Relaxed structures from a DFT study of these cases:
- N on Si's site with added H near the interface of nitrided SiO2 on Si(001)
- N on Si's site near the interface of nitrided SiO2 on Si(001)

They can include metastable forms and reference structures, such as a clean host or a free molecule. Learned potentials proposed many of the starting structures, and made any amorphous part.

A periodic cell (H5N10O79Si168, net moment 1 μB), relaxed in r2SCAN:
262
Lattice="12.1738 0 0 0 12.1738 0 0.1774 0.0424 29.7856" pbc="T T T"
O 0.734 5.746 0.14
O 4.864 9.836 0.167
O 7.216 2.572 0.317
Si 10.698 11.706 0.329
Si 1.62 0.27 0.372
Si 8.764 3.031 0.571
O 1.285 3.387 0.644
Si 4.026 5.362 0.559
Si 10.765 7.861 0.591
Si 6.362 10.355 0.606
Si 5.782 1.897 0.68
Si 8.483 6.979 0.724
Si 3.416 9.263 0.714
Si 0.062 6.319 1.565
Si 9.788 1.237 1.74
Si 1.407 2.188 1.754
Si 10.932 9.856 1.805
Si 4.847 3.645 1.912
Si 8.596 4.947 1.893
Si 3.745 7.273 1.872
Si 7.339 8.625 1.899
Si 6.098 0.016 2.011
Si 2.415 10.912 1.967
Si 11.635 1.82 3.108
Si 10.542 5.42 3.099
Si 1.829 6.733 3.124
Si 8.02 0.593 3.226
Si 6.726 4.298 3.212
Si 5.546 7.896 3.239
Si 9.153 9.261 3.245
Si 0.584 10.281 3.24
Si 3.07 2.949 3.259
Si 4.232 11.618 3.303
Si 11.032 3.624 4.53
Si 2.411 4.86 4.491
Si 9.833 7.304 4.453
Si 12.197 12.173 4.532
Si 7.359 2.442 4.551
Si 6.127 6.084 4.606
Si 1.231 8.483 4.582
Si 4.881 9.732 4.568
Si 3.687 1.221 4.694
Si 8.562 10.998 4.664
Si 9.185 3.052 5.907
Si 0.64 4.252 5.918
Si 4.249 5.462 5.888
Si 7.999 6.699 5.881
Si 11.582 7.893 5.918
Si 3.065 9.107 5.921
Si 6.703 10.348 5.941
Si 1.823 0.594 5.956
Si 5.552 1.818 5.973
Si 10.415 11.582 5.959
Si 9.778 1.227 7.29
Si 1.235 2.438 7.295
Si 4.889 3.659 7.285
Si 8.566 4.884 7.277
Si 12.193 6.077 7.28
Si 3.659 7.278 7.276
Si 7.339 8.51 7.268
Si 10.999 9.722 7.287
Si 2.456 10.928 7.284
Si 6.107 12.137 7.333
Si 7.958 0.58 8.644
Si 6.714 4.287 8.641
Si 5.491 7.89 8.628
Si 9.155 9.131 8.633
Si 0.655 10.31 8.648
Si 11.589 1.832 8.656
Si 3.067 3.03 8.652
Si 10.377 5.5 8.651
Si 1.843 6.678 8.65
Si 4.267 11.5 8.68
Si 3.667 1.181 9.985
Si 7.338 2.424 9.956
Si 10.991 3.675 9.988
Si 2.475 4.867 10.023
Si 6.085 6.106 10.029
Si 9.742 7.324 10.019
Si 1.242 8.494 10.03
Si 8.55 10.93 10.02
Si 12.212 12.146 9.976
Si 4.834 9.645 10.072
Si 1.864 0.533 11.349
Si 5.509 1.794 11.297
Si 9.152 3.08 11.307
Si 10.403 11.557 11.348
Si 0.638 4.259 11.356
Si 4.273 5.494 11.435
Si 7.903 6.729 11.382
Si 11.562 7.978 11.368
Si 6.699 10.293 11.355
Si 3.004 8.966 11.518
Si 9.848 1.275 12.614
Si 12.073 6.099 12.645
Si 6.089 12.145 12.648
Si 1.317 2.403 12.657
Si 4.966 3.626 12.666
Si 8.45 4.858 12.687
Si 7.249 8.506 12.797
Si 10.962 9.776 12.794
Si 2.402 10.874 12.771
Si 3.501 7.1 13.03
Si 7.981 0.68 13.843
Si 3.198 2.926 13.946
Si 11.687 1.854 14.01
Si 10.257 5.496 13.975
Si 4.286 11.463 14.033
Si 6.711 4.227 14.124
Si 9.098 9.186 14.123
Si 5.445 7.869 14.249
Si 0.601 10.326 14.236
Si 1.369 6.321 14.424
Si 11.415 3.895 15.2
Si 3.902 1.188 15.32
Si 7.603 2.432 15.344
Si 8.582 11.184 15.309
N 0.869 4.785 15.369
Si 9.669 7.271 15.383
Si 0.111 0.134 15.538
Si 5.976 5.938 15.562
Si 1.076 8.417 15.639
Si 4.929 9.809 15.593
Si 5.905 1.327 16.581
Si 9.673 2.634 16.641
Si 10.213 0.11 16.681
Si 2.03 1.059 16.692
Si 1.874 4.309 16.708
Si 6.649 11.232 16.663
Si 7.801 6.912 16.751
Si 3.115 8.799 16.837
Si 3.952 5.64 16.882
Si 11.264 8.081 16.9
O 1.783 2.675 17.03
O 7.188 8.462 17.016
H 10.672 9.446 16.983
O 3.54 7.226 17.061
H 5.618 1.861 17.941
O 2.355 0.091 18
O 1.145 4.977 18.015
O 9.148 3.318 18.084
N 10.02 11.434 18.22
O 0.45 10.543 18.346
N 7.242 10.835 18.318
O 4.293 5.186 18.419
Si 7.064 9.139 18.504
N 3.007 9.508 18.453
Si 1.989 10.875 18.785
Si 8.412 6.726 19.042
O 5.592 8.808 19.05
Si 8.516 11.733 19.051
O 8.23 1.17 19.205
Si 11.195 7.503 19.235
Si 11.239 10.635 19.187
O 8.191 8.341 19.373
Si 8.453 2.767 19.454
Si 0.957 5.306 19.579
Si 4.099 8.813 19.639
O 7.137 5.977 19.68
N 9.961 6.244 19.676
O 0.446 6.852 19.714
O 6.984 3.391 19.823
Si 3.867 5.659 19.916
O 3.786 7.273 20.045
N 10.991 9.072 20.028
O 11.929 4.394 20.18
O 2.387 5.107 20.315
O 1.993 11.124 20.382
O 11.38 11.741 20.387
Si 6.603 4.774 20.6
O 8.785 11.231 20.574
Si 10.424 4.827 20.665
N 9.45 3.328 20.772
O 5.012 4.961 20.829
O 4.074 9.734 20.976
Si 10.114 11.719 21.403
Si 2.912 10.66 21.629
Si 10.745 9.055 21.763
O 7.419 4.953 21.993
O 9.864 0.938 22.083
O 10.578 5.357 22.212
O 9.436 8.22 22.213
Si 9.326 2.435 22.29
O 3.449 12.017 22.316
O 10.481 10.532 22.41
O 12.04 8.502 22.569
O 2.15 9.764 22.725
O 7.858 2.25 23.003
O 5.847 0.538 23.075
O 10.377 3.046 23.339
Si 7.104 5.633 23.425
Si 11.031 4.505 23.519
O 5.508 5.528 23.511
Si 4.313 0.356 23.566
O 0.464 4.416 23.595
O 7.496 7.199 23.564
Si 0.952 9.136 23.592
Si 8.785 8.182 23.709
Si 7.003 1.248 23.97
O 2.942 5.225 23.997
O 3.87 1.805 24.175
O 8.404 9.656 24.295
O 7.936 0.086 24.548
O 7.833 4.765 24.579
H 9.743 7.574 24.626
O 1.442 7.935 24.558
O 0.373 10.289 24.554
Si 1.609 4.636 24.703
Si 4.404 5.436 24.654
O 4.176 11.414 24.735
O 10.418 5.066 24.903
Si 8.739 11.005 25.145
O 10.296 11.455 25.095
O 6.212 1.976 25.231
Si 4.656 2.476 25.456
O 4.686 4.098 25.528
O 4.518 6.808 25.502
O 1.896 3.298 25.555
Si 9.038 4.645 25.656
Si 11.673 10.922 25.74
O 1.124 5.668 25.824
Si 0.918 7.24 25.926
O 5.384 9.4 25.882
Si 4.378 10.661 26.134
O 11.523 7.45 26.213
O 9.122 3.147 26.262
Si 5.285 7.873 26.456
O 0.37 12.056 26.487
O 2.997 10.009 26.7
O 8.353 10.771 26.698
O 6.762 7.348 26.774
N 3.791 2.049 26.91
O 8.772 5.659 26.865
O 11.281 9.883 26.909
Si 2.301 2.931 27.081
O 1.724 7.782 27.203
O 9.229 8.207 27.244
O 4.868 11.75 27.248
Si 10.83 8.402 27.314
O 10.813 1.479 27.5
Si 8.168 7.012 27.477
Si 9.416 2.263 27.596
O 1.171 2.011 27.74
Si 2.886 8.743 27.718
Si 12.26 0.835 27.768
N 8.242 1.052 27.847
H 7.278 1.356 27.782
O 4.323 7.973 27.761
Si 4.217 0.84 28.053
O 2.333 4.244 28.055
Si 8.441 11.55 28.116
O 11.352 8.074 28.796
O 9.541 3.305 28.851
O 9.863 11.32 28.889
O 2.953 0.399 28.973
O 5.352 1.465 29.021
O 7.933 6.797 29.048
O 7.295 10.856 29.027
H 5.108 5.601 29.181
O 2.564 9.183 29.226
N 0.219 0.089 29.347
Si 2.084 4.683 29.613

A periodic cell (H5N10O79Si168, charge -2, net moment 1 μB), relaxed in r2SCAN:
262
Lattice="12.1738 0 0 0 12.1738 0 0.1774 0.0424 29.7856" pbc="T T T"
O 0.738 5.754 0.128
O 4.866 9.845 0.16
O 7.218 2.588 0.298
Si 10.702 11.713 0.332
Si 1.623 0.281 0.373
Si 8.767 3.041 0.567
O 1.286 3.39 0.627
Si 4.027 5.372 0.554
Si 10.769 7.876 0.593
Si 6.365 10.36 0.608
Si 5.786 1.91 0.67
Si 8.489 6.995 0.727
Si 3.419 9.275 0.718
Si 0.068 6.329 1.559
Si 9.792 1.248 1.736
Si 1.41 2.2 1.751
Si 10.941 9.869 1.809
Si 4.851 3.656 1.905
Si 8.606 4.961 1.884
Si 3.75 7.285 1.87
Si 7.345 8.638 1.905
Si 6.105 0.03 2.001
Si 2.422 10.926 1.968
Si 11.641 1.834 3.104
Si 10.552 5.434 3.094
Si 1.832 6.747 3.122
Si 8.025 0.61 3.222
Si 6.734 4.318 3.2
Si 5.55 7.911 3.241
Si 9.162 9.278 3.248
Si 0.592 10.298 3.246
Si 3.074 2.964 3.254
Si 4.241 11.636 3.302
Si 0.031 0.019 4.535
Si 7.374 2.47 4.539
Si 11.046 3.641 4.528
Si 2.419 4.876 4.491
Si 9.848 7.32 4.451
Si 6.136 6.097 4.602
Si 1.241 8.499 4.586
Si 4.892 9.751 4.572
Si 3.695 1.239 4.693
Si 8.573 11.019 4.664
Si 9.2 3.072 5.903
Si 0.65 4.271 5.922
Si 4.258 5.481 5.887
Si 8.013 6.711 5.871
Si 11.593 7.91 5.925
Si 3.075 9.128 5.926
Si 6.717 10.37 5.944
Si 1.83 0.615 5.962
Si 5.568 1.855 5.954
Si 10.422 11.605 5.965
Si 6.131 0.015 7.309
Si 9.791 1.253 7.298
Si 1.246 2.46 7.305
Si 4.9 3.682 7.284
Si 8.587 4.902 7.274
Si 12.206 6.095 7.289
Si 3.672 7.297 7.277
Si 7.363 8.52 7.259
Si 11.011 9.745 7.293
Si 2.464 10.948 7.29
Si 6.735 4.304 8.629
Si 5.516 7.911 8.614
Si 9.174 9.128 8.64
Si 4.292 11.574 8.643
Si 7.968 0.609 8.651
Si 11.6 1.858 8.672
Si 3.077 3.065 8.659
Si 10.392 5.514 8.663
Si 1.857 6.7 8.661
Si 0.661 10.331 8.664
Si 3.665 1.218 9.995
Si 7.335 2.45 9.971
Si 11.005 3.699 10.014
Si 2.485 4.895 10.042
Si 6.117 6.121 10.014
Si 1.25 8.514 10.045
Si 4.884 9.73 9.991
Si 8.559 10.934 10.004
Si 12.228 12.175 9.994
Si 9.792 7.335 10.051
Si 5.493 1.848 11.317
Si 9.156 3.089 11.322
Si 6.713 10.316 11.349
Si 10.408 11.529 11.329
Si 1.858 0.614 11.386
Si 0.648 4.284 11.391
Si 4.312 5.538 11.416
Si 7.935 6.727 11.381
Si 11.621 7.919 11.448
Si 3.076 9.115 11.401
Si 9.816 1.227 12.58
Si 6.061 12.161 12.637
Si 1.31 2.462 12.73
Si 4.898 3.651 12.706
Si 8.51 4.882 12.721
Si 12.248 6.087 12.803
Si 3.632 7.334 12.84
Si 7.3 8.52 12.786
Si 11.005 9.773 12.806
Si 2.405 10.932 12.756
Si 7.953 0.658 13.83
Si 11.614 1.793 13.98
Si 10.347 5.436 14.049
Si 4.255 11.534 14.047
Si 3.068 3.252 14.094
Si 6.703 4.244 14.104
Si 9.139 9.165 14.12
Si 1.906 6.487 14.236
Si 5.49 7.912 14.216
Si 0.626 10.369 14.259
Si 3.807 1.306 15.269
Si 7.504 2.394 15.331
Si 11.22 3.667 15.335
Si 8.55 11.151 15.292
Si 9.679 7.231 15.388
Si 5.879 5.92 15.548
Si 1.17 8.412 15.531
Si 0.094 0.157 15.57
Si 4.91 9.824 15.576
N 0.58 4.21 15.685
Si 5.802 1.31 16.546
Si 9.512 2.517 16.629
Si 6.611 11.226 16.647
Si 10.156 0.066 16.665
Si 7.76 6.877 16.704
Si 2.051 1.043 16.77
Si 11.354 8.008 16.849
Si 3.121 8.759 16.829
Si 1.742 4.132 16.856
Si 3.787 5.563 16.876
O 7.172 8.437 16.991
H 10.8 9.39 16.962
O 3.526 7.193 17.098
O 1.942 2.555 17.414
H 5.598 1.848 17.921
O 2.425 12.136 17.972
O 9.054 3.255 18.088
O 1.149 4.949 18.164
N 9.986 11.376 18.213
O 0.444 10.512 18.35
N 7.209 10.805 18.311
O 4.216 5.164 18.437
Si 7.051 9.103 18.478
N 3.001 9.438 18.467
Si 1.991 10.801 18.778
Si 8.407 6.681 18.991
Si 8.49 11.681 19.048
O 5.595 8.756 19.059
Si 11.215 7.461 19.215
Si 11.22 10.599 19.161
O 8.208 1.113 19.266
O 8.182 8.296 19.343
Si 8.409 2.716 19.469
Si 4.101 8.764 19.639
Si 0.957 5.285 19.701
O 7.157 5.91 19.662
N 9.958 6.205 19.652
O 0.427 6.831 19.822
O 6.945 3.324 19.884
Si 3.845 5.629 19.937
N 10.983 9.037 20.012
O 3.789 7.244 20.099
O 11.926 4.376 20.316
O 1.98 11.071 20.383
O 11.356 11.711 20.367
O 2.386 5.105 20.451
Si 6.591 4.741 20.6
O 8.766 11.17 20.576
Si 10.392 4.814 20.676
N 9.429 3.301 20.774
O 5.01 4.94 20.843
O 4.086 9.707 20.975
Si 10.096 11.682 21.383
Si 2.917 10.625 21.613
Si 10.747 9.03 21.736
O 7.405 4.942 22.001
O 9.841 0.897 22.082
O 10.487 5.35 22.239
O 9.438 8.2 22.208
Si 9.33 2.405 22.279
O 3.447 11.989 22.308
O 10.485 10.504 22.398
O 12.037 8.486 22.567
O 2.163 9.742 22.734
O 7.868 2.237 23.021
O 5.845 0.53 23.068
O 10.391 3.011 23.33
Si 7.095 5.632 23.42
Si 4.308 0.341 23.548
Si 10.997 4.492 23.515
O 5.496 5.554 23.512
O 0.435 4.444 23.597
O 7.502 7.192 23.577
Si 0.948 9.127 23.579
Si 8.798 8.169 23.701
Si 6.999 1.237 23.967
O 2.926 5.232 23.991
O 3.86 1.79 24.159
O 8.414 9.642 24.298
O 0.373 10.288 24.54
O 7.913 0.066 24.56
O 7.801 4.76 24.59
Si 4.39 5.438 24.644
H 9.756 7.565 24.62
O 1.432 7.935 24.566
Si 1.591 4.645 24.694
O 4.179 11.41 24.732
O 10.395 5.031 24.916
Si 8.741 10.994 25.141
O 10.293 11.462 25.083
O 6.2 1.967 25.224
Si 4.644 2.468 25.437
O 1.884 3.301 25.54
O 4.673 4.091 25.505
O 4.497 6.8 25.515
Si 9.008 4.629 25.66
Si 11.67 10.919 25.722
O 1.132 5.669 25.835
Si 0.914 7.24 25.931
O 5.378 9.394 25.886
Si 4.376 10.661 26.132
O 11.517 7.43 26.222
O 9.085 3.13 26.266
Si 5.273 7.867 26.459
O 0.365 12.046 26.483
O 2.994 10.013 26.7
O 8.369 10.761 26.698
O 6.748 7.338 26.778
N 3.781 2.048 26.894
O 8.752 5.643 26.875
O 11.269 9.873 26.882
Si 2.293 2.934 27.066
O 1.713 7.793 27.209
O 9.221 8.194 27.229
O 4.865 11.753 27.244
Si 10.821 8.397 27.307
O 10.807 1.472 27.484
Si 8.158 7.005 27.478
Si 9.408 2.253 27.596
O 1.161 2.013 27.72
Si 2.879 8.751 27.723
Si 12.256 0.831 27.762
H 7.275 1.343 27.81
O 4.313 7.975 27.765
N 8.24 1.039 27.856
Si 4.215 0.848 28.045
O 2.333 4.244 28.044
Si 8.449 11.538 28.118
O 9.548 3.3 28.843
O 11.342 8.09 28.791
O 9.872 11.313 28.887
O 2.952 0.412 28.965
O 5.354 1.48 29.005
O 7.301 10.84 29.02
O 7.931 6.812 29.051
H 5.104 5.61 29.17
O 2.563 9.197 29.228
N 0.221 0.096 29.341
Si 2.087 4.689 29.605

A periodic cell (H5N10O79Si168, charge -3), relaxed in r2SCAN:
262
Lattice="12.1738 0 0 0 12.1738 0 0.1774 0.0424 29.7856" pbc="T T T"
O 0.753 5.755 0.117
O 4.87 9.862 0.153
O 7.225 2.592 0.272
Si 10.715 11.709 0.337
Si 1.634 0.279 0.372
Si 8.772 3.042 0.573
O 1.299 3.382 0.611
Si 4.034 5.377 0.559
Si 10.777 7.872 0.594
Si 6.372 10.366 0.609
Si 5.799 1.916 0.675
Si 8.505 6.997 0.725
Si 3.429 9.285 0.721
Si 0.06 6.323 1.551
Si 9.795 1.25 1.735
Si 1.414 2.199 1.746
Si 10.939 9.862 1.809
Si 4.858 3.66 1.908
Si 8.607 4.966 1.881
Si 3.748 7.291 1.87
Si 7.345 8.638 1.898
Si 6.112 0.036 2.003
Si 2.421 10.93 1.971
Si 11.642 1.846 3.096
Si 10.545 5.459 3.093
Si 1.818 6.754 3.112
Si 8.028 0.621 3.224
Si 6.738 4.33 3.2
Si 5.548 7.922 3.238
Si 9.156 9.28 3.246
Si 0.586 10.306 3.243
Si 3.073 2.973 3.25
Si 4.239 11.646 3.301
Si 12.195 0.03 4.525
Si 7.371 2.481 4.534
Si 11.031 3.656 4.52
Si 2.413 4.886 4.481
Si 9.829 7.325 4.451
Si 6.127 6.11 4.607
Si 1.223 8.502 4.583
Si 4.882 9.759 4.567
Si 3.686 1.249 4.693
Si 8.56 11.024 4.664
Si 9.19 3.09 5.902
Si 0.638 4.283 5.913
Si 4.244 5.493 5.886
Si 7.995 6.732 5.886
Si 11.569 7.92 5.925
Si 3.058 9.139 5.922
Si 6.698 10.384 5.944
Si 1.814 0.627 5.956
Si 5.559 1.87 5.953
Si 10.411 11.617 5.963
Si 6.108 0.028 7.308
Si 9.775 1.267 7.291
Si 1.228 2.473 7.297
Si 4.882 3.694 7.283
Si 8.565 4.913 7.274
Si 12.184 6.104 7.285
Si 3.649 7.31 7.275
Si 7.331 8.541 7.266
Si 10.986 9.755 7.293
Si 2.438 10.96 7.287
Si 7.95 0.627 8.643
Si 6.715 4.316 8.631
Si 5.486 7.932 8.614
Si 9.142 9.158 8.647
Si 4.261 11.596 8.638
Si 11.58 1.875 8.667
Si 3.056 3.08 8.654
Si 10.368 5.527 8.661
Si 1.829 6.718 8.658
Si 0.633 10.345 8.663
Si 12.197 0.017 9.994
Si 3.632 1.235 10
Si 7.316 2.458 9.97
Si 10.98 3.714 10.016
Si 2.455 4.91 10.037
Si 6.085 6.134 10.008
Si 9.752 7.352 10.039
Si 4.846 9.75 9.987
Si 8.534 10.971 10.024
Si 1.219 8.527 10.05
Si 5.47 1.865 11.309
Si 9.132 3.1 11.325
Si 6.669 10.346 11.346
Si 1.817 0.631 11.39
Si 0.624 4.302 11.392
Si 4.278 5.551 11.406
Si 7.899 6.74 11.376
Si 11.573 7.935 11.438
Si 3.048 9.134 11.408
Si 10.384 11.581 11.36
Si 9.814 1.285 12.643
Si 6.016 12.187 12.646
Si 1.289 2.481 12.733
Si 4.847 3.661 12.692
Si 8.475 4.891 12.714
Si 12.204 6.107 12.794
Si 3.599 7.342 12.829
Si 7.262 8.544 12.765
Si 10.973 9.794 12.801
Si 2.374 10.955 12.762
Si 7.915 0.671 13.835
Si 11.614 1.901 14.064
Si 3.031 3.295 14.087
Si 6.659 4.236 14.088
Si 10.31 5.433 14.05
Si 9.094 9.188 14.099
Si 4.2 11.59 14.076
Si 1.861 6.526 14.21
Si 5.46 7.946 14.201
Si 0.593 10.387 14.258
Si 3.701 1.353 15.314
Si 7.378 2.371 15.339
Si 9.662 7.26 15.345
Si 8.495 11.155 15.294
Si 11.045 3.722 15.494
Si 5.94 5.966 15.513
Si 1.165 8.442 15.527
Si 12.204 0.157 15.565
Si 4.883 9.862 15.567
N 12.24 4.432 16.388
Si 5.702 1.297 16.577
Si 9.356 2.475 16.628
Si 10.099 0.047 16.667
Si 7.791 6.892 16.7
Si 6.571 11.227 16.672
Si 1.932 1.017 16.806
O 2.808 4.721 16.779
Si 11.333 8.025 16.787
Si 3.121 8.819 16.836
H 10.788 9.409 16.933
Si 4.058 5.722 16.986
O 7.163 8.432 17.005
O 3.593 7.278 17.12
Si 1.367 4.083 17.32
O 1.647 2.452 17.541
H 5.557 1.85 17.955
O 2.407 12.115 17.976
O 8.942 3.23 18.09
N 9.961 11.338 18.214
O 0.444 10.486 18.335
N 7.182 10.786 18.333
O 4.548 5.371 18.507
Si 7.046 9.079 18.496
N 3.009 9.454 18.492
Si 1.977 10.794 18.797
Si 8.437 6.655 18.988
Si 11.26 7.381 19.102
O 5.596 8.717 19.088
Si 11.213 10.539 19.133
Si 8.476 11.649 19.064
O 8.188 1.076 19.307
Si 1.023 5.07 19.42
O 8.185 8.268 19.351
Si 8.373 2.683 19.496
O 0.511 6.656 19.464
N 10 6.164 19.607
O 7.228 5.853 19.689
Si 4.102 8.78 19.667
O 6.92 3.283 19.967
Si 3.921 5.681 19.967
N 11.043 8.948 19.973
O 11.96 4.3 20.204
O 3.763 7.283 20.195
O 2.452 5.046 20.251
O 11.355 11.649 20.342
O 1.958 11.066 20.403
Si 6.615 4.729 20.649
Si 10.45 4.759 20.612
O 8.768 11.119 20.586
N 9.448 3.263 20.756
O 5.041 4.98 20.923
O 4.11 9.76 20.977
Si 10.109 11.628 21.373
Si 2.92 10.642 21.623
Si 10.794 8.964 21.698
O 7.44 4.927 22.044
O 9.87 0.848 22.074
O 10.572 5.3 22.173
O 9.485 8.146 22.2
Si 9.367 2.365 22.261
O 3.434 12.012 22.318
O 10.521 10.439 22.367
O 12.093 8.444 22.536
O 2.194 9.736 22.746
O 7.908 2.209 23.014
O 5.852 0.538 23.053
O 10.435 2.976 23.303
Si 4.32 0.346 23.55
Si 11.036 4.462 23.476
O 5.526 5.589 23.54
Si 7.126 5.627 23.454
O 0.471 4.414 23.591
O 7.564 7.178 23.61
Si 0.969 9.112 23.572
Si 8.859 8.157 23.701
Si 7.016 1.226 23.956
O 2.953 5.232 23.996
O 3.877 1.792 24.166
O 8.46 9.632 24.285
O 7.907 0.038 24.548
O 0.369 10.28 24.51
O 7.801 4.739 24.626
H 9.832 7.58 24.621
O 1.447 7.935 24.575
Si 1.617 4.636 24.694
Si 4.412 5.443 24.66
O 4.209 11.404 24.725
O 10.402 5.024 24.857
Si 8.761 10.987 25.136
O 10.307 11.477 25.063
O 6.222 1.963 25.212
Si 4.668 2.466 25.442
O 1.918 3.296 25.54
O 4.702 4.089 25.506
O 4.5 6.798 25.542
Si 9.044 4.624 25.656
Si 11.681 10.922 25.7
O 1.139 5.66 25.825
Si 0.936 7.232 25.941
O 5.407 9.389 25.885
Si 4.401 10.655 26.128
O 11.543 7.423 26.241
O 9.136 3.13 26.266
Si 5.301 7.864 26.47
O 0.384 12.041 26.465
O 3.018 9.999 26.686
O 8.393 10.758 26.693
O 6.776 7.321 26.765
N 3.806 2.045 26.897
O 8.811 5.652 26.863
O 11.275 9.874 26.852
Si 2.316 2.928 27.07
O 1.757 7.771 27.209
O 9.24 8.197 27.226
O 4.882 11.748 27.239
Si 10.839 8.405 27.311
O 10.826 1.459 27.476
Si 8.187 7 27.476
Si 9.432 2.247 27.601
O 1.179 2.003 27.705
Si 2.908 8.748 27.726
Si 12.275 0.819 27.755
N 8.258 1.036 27.844
H 7.295 1.348 27.836
O 4.35 7.987 27.78
Si 4.231 0.84 28.05
O 2.352 4.24 28.04
Si 8.465 11.535 28.117
O 9.567 3.292 28.847
O 11.367 8.128 28.793
O 9.887 11.31 28.884
O 2.961 0.402 28.955
O 5.365 1.472 29.01
O 7.947 6.804 29.043
O 7.308 10.846 29.014
H 5.108 5.613 29.172
O 2.578 9.207 29.221
N 0.234 0.087 29.332
Si 2.099 4.69 29.605
